Calculated properties

We ran rev-vdW-DF2 on r²SCAN+rVV10 geometries on the reaction Si-N + H2 → Si-H + H-N of one molecule with one Si-N bond in Si$_{3}$N$_{4}$ with an amorphous structure (a single typical 1.74 Å bond between the attacked Si (bound to 4 N) and the leaving N (bound to 3 Si, angles to the bond 109° and 130°)) (remark: the same calculation in r2SCAN+rVV10 missed its lab check on reaction energies; a learned potential made the glass; the attacked bond doesn't fully break) and found that its reaction energy relative to the gas-phase molecule and the pristine glass (negative = exothermic) is 1.46 eV.
When an N atom (in C2H6N; bonded to 2 C, and to 2 Ru of the surface) of the adsorbed product of the step Ti(NMe2)4 → Ti(NMe2)3* + NMe2* on bare Ru(0001) (coverage 0.99 per nm²) is calculated with PBEsol ΔSCF on r²SCAN+rVV10 geometries (remark: its lab check passed, but had no case like this; the product may have lower forms), the N 1s XPS peak position on a Fermi-referenced binding-energy scale calibrated with one measured line is 398.66 eV.
When an O atom (neighbours Ga at 1.82 Å (which has 3 O), In at 2.14 Å (5 O), In at 2.20 Å (5 O), Ga at 2.34 Å (5 O); 3.16 Å from the defect) at an O vacancy (charge +1; the missing O was bonded to 1 In and 2 Ga; nearest metals Ga at 1.7 Å, In at 1.9 Å, Ga at 2.3 Å, Ga at 3.2 Å and Ga at 3.4 Å) in amorphous In-Ga oxide (In:Ga = 1:5) is calculated with DFT-r2SCAN (remark: not checked against measurements; a learned potential made the glass; this form is never the stable one in HSE06), the ¹⁷O Fermi contact term is -37.3 MHz, the ¹⁷O HFC tensor principal value of least magnitude is -25.4 MHz, the ¹⁷O hyperfine coupling A$_{yy}$ (intermediate-magnitude principal value) is -25.6 MHz and the largest-magnitude principal component of the oxygen-17 hyperfine interaction is -60.8 MHz.
When the reaction Zn-O-H* + HfCl4 → Zn-O-HfCl3* + HCl (next cycle's ligand exchange; following O-H* + ZnMe2 → O-ZnMe* + CH4 and then O-ZnMe* + H2O → O-Zn(OH)* + CH4; the grafted Zn is bonded to one O and one OH of the surface) on OH-terminated α-cristobalite SiO$_{2}$(101), 4.9 single SiOH/nm² (surface cell area 1.63 nm²) is calculated with r²SCAN+rVV10, the ZPE correction to the activation barrier, relative to the adsorbed state is -0.14 eV, the change in the transition-state energy on including ZPE, versus separated reactants is -0.12 eV, the ΔZPE_ads before reaction is 0.03 eV and the ΔE$_{ZPE}$ of the overall reaction, from separated reactants to separated products is -0.12 eV.
We ran ωB97M-V/SMD//B3LYP-D4 with no outer waters on the [In(NH$_{2}$OH)(OH)(H$_{2}$O)$_{4}$]2+ cation in aqueous media (octahedral, singlet, ligand bound by 1 O on N, protonated at amine N; ligand, in any protonation state: hydroxylamine) and found that its orbital energy of the HOMO is -10.799 eV, its energy of the lowest unoccupied molecular orbital (which may be diffuse) is 0.002 eV, its solvation free energy (continuum model) is -923.2 kJ mol⁻¹ and its dipole moment (origin at the center of mass) is 5.20 D.
We ran RPBE on an O vacancy near the interface of SiO$_{2}$ on polar 4H-SiC surfaces (3.1 Å into the amorphous SiO2 from interface 1, the Si face, (0001), of 4H-SiC against SiO2, total charge 0, reaction: Si-Si + H2O → Si-OH + H-Si) (remark: one path at one site in one model; a route with other bond changes is lower; more than one step, with one saddle converged; not checked against measurements) and found that its transition-state energy relative to the isolated neutral site and gas-phase H$_{2}$O is 3.64 eV.
We ran ωB97M-V/C-PCM//B3LYP-D4 on the aqueous cleavage of the Ga-O bond of Ga(OH)2(H2O)-OSn(OH)3 (a cluster model of an oxide of In, Ga, Zn or Sn, such as IGZO or ITO) by F⁻ (3 added explicit waters, c(etchant) = 1 mol/L, via initial addition of the new group to the metal) (remark: this method missed its lab check; includes the metal's uptake of water; the metal may hold too few waters; forms with a further bridge, which can be much lower, were left out) and found that its ΔG of the reactant complex vs. separated reactants (25 °C) is -85.5 kJ mol⁻¹, its G(TS1) − G(separated reactants) for Ga–F bond formation with H transfer at 25 °C is -70.3 kJ mol⁻¹, its Gibbs energy with respect to the infinitely separated reactants of the intermediate with the bond intact and a new group other than water coordinated to the metal at 25 °C is -105.3 kJ mol⁻¹, its ΔG(isolated reactants → transition state 2) for cleavage of the Ga–O bond at 25 °C is -85.2 kJ mol⁻¹ and its Gibbs free energy change from the separated reactants to the product complex at 25 °C is -80.9 kJ mol⁻¹.
We ran LAK on r²SCAN geometries on an O atom (bonded to 2 In and 2 Zn; 2.74 Å from the defect) at an O vacancy holding two H (charge 0; as two H on metals; the missing O was bonded to 3 In and 1 Ga; nearest metals Ga at 1.7 Å, In at 2.1 Å, In at 2.3 Å, In at 2.6 Å and Zn at 3.4 Å) in amorphous InGaZnO4 (remark: such values missed their lab check; a learned potential made the glass) and found that its ¹⁷O QCC (C_Q) is 3.35 MHz.
When O-site N (N$_\text{O}$) in rutile SnO$_{2}$ (space group P4$_{2}$/mnm) (net charge +3, spin quantum number 1, approx. C1 local symmetry) is calculated with DFT-HSE06 (remark: such values missed their lab check; this charge is never the stable one; not corrected for spin contamination), the ZFS parameter D (spin-spin only) is 33319 MHz and the magnitude of the transverse zero-field splitting from dipolar spin-spin coupling alone is 451 MHz.
We ran r²SCAN+rVV10 on single Mg atom on freestanding monolayer 1H-WSe$_{2}$ with a V_W defect (remark: not checked against measurements; the atom falls into the opening, which then holds it; leaving the opening costs more) and found that its through-layer migration barrier for an atom landing on the upper face, relative to its landing site is 0.00 eV and its E$_{a}$ for penetration of the sheet from below, from the landing site is 0.00 eV.
When an O atom (bonded to 2 Ga and 1 Zn; 3.15 Å from the defect) at an O vacancy holding one H (charge +1; as H on metal; the missing O was bonded to 2 Ga and 2 Zn; nearest metals Ga at 1.8 Å, Zn at 2.0 Å, Ga at 2.5 Å, Zn at 2.7 Å and Zn at 2.9 Å) in a-GaZnO (Ga:Zn = 1:1) is calculated with DFT-r2SCAN (remark: such values missed their lab check; a learned potential made the glass), the ¹⁷O QCC (C_Q) is 5.30 MHz and the quadrupole asymmetry parameter η is 0.74.
We ran r²SCAN-D4//ωB97X-D3(BJ) on gas-phase PtO⁺ production via e⁻ + PtO(OH) → PtO⁺ + OH + 2e⁻ (remark: not checked against measurements) and found that its 0 K thermochemical threshold energy is 13.60 eV.
When the gas-phase reaction SiMe3(iPr) → SiMe3 + iPr is calculated with ωB97M(2)//PBE0-D3(BJ), the bond dissociation enthalpy, ΔH_298 is 361.7 kJ mol⁻¹.
When the reaction NbCl4* → NbCl3* + Cl* on Si-terminated NbSi2(10-12) is calculated with harmonic transition-state theory on rev-vdW-DF2 (remark: this method missed its lab check on barriers; the surface itself rearranges; the saddle is mainly another motion than the bond's breaking), the log10(k$_{rev}$/s⁻¹) at 300 °C, per site at unit coverages is 5.3.
We ran DFT-HSE06 on the O vacancy (V$_\text{O}$) in α-Al$_{2}$O$_{3}$ (charge -1, spin 1/2, about C1 symmetry, nucleus: O with 3 Al at 1.78 to 1.87 Å, 4.47 Å from the atom with the most spin) (remark: this charge is never the stable one) and found that its isotropic ¹⁷O HFCC is -95.3 MHz, its oxygen-17 anisotropic hyperfine constant b, defined by A∥ = a + 2b is -7.46 MHz, its ¹⁷O C$_{Q}$ is 2.50 MHz, its η is 0.41, its spin density integrated over the atom's Voronoi cell is 0.057 electrons and its l = 0 projected spin population in the atom's PAW sphere is 0.010 electrons.
When polar o-HfO$_{2}$ co-doped on the cation sublattice with Lu (12.5%) and Nb (12.5%) (fully relaxed, one Hf$_{24}$Lu$_{4}$Nb$_{4}$O$_{64}$ SQS, lowest unconstrained polarization switching pathway found for 32 f.u.) is calculated with DFT-PBEsol (remark: not checked against measurements), the polarization reversal barrier is 46.8 meV per formula unit.
We ran r²SCAN+rVV10 on the reaction Ru(EtCp)2 → C14H17Ru* + H* (by C-H scission; Ru(EtCp)2 = bis(ethylcyclopentadienyl)ruthenium) at a full inhibitor layer of aniline (bound by aniline → C6H6N* + ½ H2; 5.4 per nm²), less one molecule per cell, on clean (111) surface of copper (1.48 nm² surface unit cell) and found that its reacting C-H distance at the transition state is 1.86 angstrom, its reacting H-Cu distance at the transition state is 1.93 angstrom and its reacting C-Cu distance at the transition state is 2.21 angstrom.
When Al substituting for Hf paired with an O vacancy at the 180° domain wall on (010) in polar orthorhombic (Pca2₁) HfO$_{2}$ (with the tetragonal pattern reversed and the polar layers in register, which is locally Pbca, charge +1, defect at (0, 0, 0) and (0.25, -0.25, 0.25) of the non-polar parent's cell, 3-fold O site, one defect per 53 Å² of wall, wall moving with oxygen staying in its cation tetrahedron) is calculated with HSE06 on r²SCAN+rVV10 geometries (remark: not checked against measurements), the domain-wall motion barrier without the defect, for the same wall area is 1.934 eV.
When the reaction Si-H* + SiMe3(NMe2) → Si-NMe2* + SiHMe3 (SiMe3(NMe2) = (dimethylamino)trimethylsilane) on Si(100)-(2×1), with one H on each dimer atom (1.18 nm² cell) is calculated with ωB97M-V//r²SCAN+rVV10 (remark: r2SCAN+rVV10 missed its lab check on barriers), the E$_{TS}$ − E$_{IS}$, with the adsorbed state as initial state (IS) is 1.43 eV and the transition-state level, with the zero of energy at the separated reactants is 0.91 eV.
When the initial uptake of bis(ethylcyclopentadienyl)ruthenium after the inhibitor trimethoxy(propyl)silane (100 Pa; a layer with a one-molecule gap in each cell wherever it stays) on clean Ru(0001) surface versus an a-Ta$_{2}$O$_{5}$ surface with 4.7 OH groups per nm² (p$_{precursor}$ = 10 Pa) is calculated with transition-state theory on rev-vdW-DF2//r²SCAN+rVV10 (no better than guessing on published processes) (remark: this method missed its lab check on sticking probabilities; first steps on ideal surfaces, not a film's selectivity; one patch of a glass that a learned potential made; the limits are for a further step that takes 1 s or no time; the slab has a lower form; this approach missed its lab check on selectivity; uptake on Ta2O5 is rough), the lower bound on the uptake rate on Ru(0001) relative to that on Ta$_{2}$O$_{5}$ at 150 °C, as log10 is 6.5 and the upper bound on log10 of the uptake-rate ratio, Ru(0001) to Ta$_{2}$O$_{5}$, at 150 °C is 16.7.
We ran DFT-r2SCAN on KB$_{6}$ (space group Pm$\bar{3}$m) and found that its a-axis length is 4.211 angstrom. In experiments on it, a = 4.233 Å (cubic).
We ran HISS on a Si dangling bond (backed by two Si and one O) near the interface of HfO2/SiO2 on Si(001) (0.6 Å into the Si from interface 1, the upper (001) face of Si against SiO2, total charge 0, reaction: Si• + HF → Si-F + H) (remark: one path at one site in one model; the molecule starts bonded to another atom; the released atom ends up bonded, not free; not checked against measurements) and found that its initial-state energy relative to the isolated neutral dangling bond and gas-phase HF is -0.91 eV.
When the surface dissociation step CH$_{3}$CCH* + * → CH$_{3}$CC* + H* on Al/Sc-terminated Al$_{3}$Sc(111) is calculated with rev-vdW-DF2 (remark: not checked against measurements), the Δ$_{r}$E for separately adsorbed species is 0.34 eV.
When the reaction Si-O + H2 → Si-H + H-O of one molecule with one Si-O bond in F-doped silicon oxide (SiOF) with 7 at.% F (amorphous Si$_{36}$F$_{8}$O$_{68}$ model) (representative scissile bond of 1.62 Å, attacked Si center 4-fold coordinated by O, departing O 2-fold by Si with a bond angle of 150°) is calculated with r²SCAN+rVV10 (remark: this method missed its lab check on reaction energies; the glass is a bond-switching model), the reaction Gibbs energy at 25 °C and 1 bar partial pressure of each gas is 1.80 eV, the reaction Gibbs energy at 400 °C and 1 bar partial pressure of each gas is 2.28 eV and the reaction Gibbs energy at 900 °C and 1 bar partial pressure of each gas is 2.91 eV.